## MnFe₂ in Cmcm
r²SCAN+DMFT at 600 K with a fixed double counting results
relative change in ρ at one-tenth of the assumed scattering rate: 6 %
DMFT power factor in the paramagnetic state at 600 K: 0.0 μW/(cm K²)
paramagnetic DMFT electronic thermal conductivity at 600 K: 15.4 W/m·K

## NaRuO₂ in C2/m, u: 1.0, j: 0.1, double counting: following, bands: r2scan, kelvin: 1300
r²SCAN+DMFT at 1300 K with U = 1 eV and J = 0.1 eV results
relative change in ρ at one-tenth of the assumed scattering rate: 62 %

## SmMn6Sn4Ge2 in P6/mmm, j: 0.85, double counting: fixed, bands: r2scan, kelvin: 600
r²SCAN+DMFT at 600 K with J = 0.85 eV and a fixed double counting results
relative change in ρ at one-tenth of the assumed scattering rate: 1 %
DMFT power factor in the paramagnetic state at 600 K: 0.0 μW/(cm K²)
paramagnetic DMFT electronic thermal conductivity at 600 K: 6.9 W/m·K

## Fe2CoAl in Pmmm, double counting: fixed, bands: r2scan, kelvin: 600
r²SCAN+DMFT at 600 K with a fixed double counting results
relative change in ρ at one-tenth of the assumed scattering rate: 15 %
DMFT power factor in the paramagnetic state at 600 K: 0.0 μW/(cm K²)
paramagnetic DMFT electronic thermal conductivity at 600 K: 11.5 W/m·K

## Ca₂HoBiMn₄O₁₂ in Pm
PBEsol+DMFT at 600 K results
relative change in ρ at one-tenth of the assumed scattering rate: 8 %
paramagnetic DMFT electronic thermal conductivity at 600 K: 2.3 W/m·K
DMFT power factor in the paramagnetic state at 600 K: 0.5 μW/(cm K²)

## YMn2B6 in Immm
r²SCAN+DMFT at 600 K with a fixed double counting results
relative change in ρ at one-tenth of the assumed scattering rate: 58 %

## GeVO₂ in R-3m
r²SCAN+DMFT at 600 K results
relative change in ρ at one-tenth of the assumed scattering rate: 73 %

## Sc6Ni5 in Immm
r²SCAN+DMFT at 600 K with a fixed double counting results
relative change in ρ at one-tenth of the assumed scattering rate: 87 %

## MnNi₂ in I4₁/amd
r²SCAN+DMFT at 600 K with a fixed double counting results
relative change in ρ at one-tenth of the assumed scattering rate: 14 %
DMFT power factor in the paramagnetic state at 600 K: 4.7 μW/(cm K²)
paramagnetic DMFT electronic thermal conductivity at 600 K: 14.8 W/m·K

## Mn₆CoRu in Cmmm
r²SCAN+DMFT at 600 K with a fixed double counting results
relative change in ρ at one-tenth of the assumed scattering rate: 4 %
DMFT power factor in the paramagnetic state at 600 K: 0.0 μW/(cm K²)
paramagnetic DMFT electronic thermal conductivity at 600 K: 13.9 W/m·K

## BiRu₂O₇ in I2₁2₁2₁
r²SCAN+DMFT at 600 K results
relative change in ρ at one-tenth of the assumed scattering rate: 34 %
paramagnetic DMFT electronic thermal conductivity at 600 K: 7.8 W/m·K
DMFT power factor in the paramagnetic state at 600 K: 0.0 μW/(cm K²)

## YFe₆Ga₆ in Immm
r²SCAN+DMFT at 600 K with a fixed double counting results
relative change in ρ at one-tenth of the assumed scattering rate: 7 %
DMFT power factor in the paramagnetic state at 600 K: 0.2 μW/(cm K²)
paramagnetic DMFT electronic thermal conductivity at 600 K: 9.8 W/m·K